Calculated properties

DFT-r2SCAN run on CoPb/a-ZrO₂ interface (remark: a learned potential made the glass) finished: work function of the parted electrode = 3.919 eV, unrelaxed work of separation = 0.200 J/m²